DFT results

At the r2SCAN level, Cr on Si's site in Si2N2O (space group Cmc21) (in its lowest form at each charge) (remark: the supercell may bias an open shell's anisotropy; not checked against measurements) shows a biaxial strain coefficient of the formation energy, (001) plane, tensile strain positive, charge state q = 0 of -97 meV/% and a strain coefficient of the formation energy for uniaxial stress along [100], tension positive, charge state q = 0 of -58 meV/%.
According to LAK on r2SCAN geometries, Ge (Fd-3m) with Te on 3.12% of the Ge sites (1.4×10²¹ cm⁻³) (periodic array of neutral dopants, at the undoped r2SCAN lattice, no spin-orbit coupling, conduction band edge taken at L) (remark: not checked against measurements) has a Γ-valley energy relative to the conduction band minimum in the undoped host of 0.032 eV, an energy separation of the Δ valley at 0.81 ΓX from the conduction band edge in the undoped material of 0.301 eV and a change from undoped to doped in the band-edge-referenced energy of the conduction valley 0.81 of the way from the zone centre to X of -0.112 eV.
At the r2SCAN+rVV10 level, K adatom on free-standing 1L 1H-MoS2 with a V_Mo + 3V_S defect complex of adjacent sites, cut from the upper face (landing site for approach from below) shows a Bader partial charge of potassium of 0.89 e, an atomic moment of potassium by Hirshfeld analysis of 0.01 μB, a spin moment of the whole cell (N↑ − N↓) of 1 μB, a d_min(K–S) of 3.26 Å and a d_min(K–Mo) of 3.68 Å.
At the r2SCAN on r2SCAN+rVV10 geometries level, reacted TaCl5 (split into Cl4Ta (on Ir and O) and Cl (on Ir)) on Ir(111)-(2×2) with 0.25 ML of O in fcc sites (surface coverage 0.98 nm⁻²) (remark: other products may be lower) shows a work function of the adsorbate-covered surface of 6.20 eV.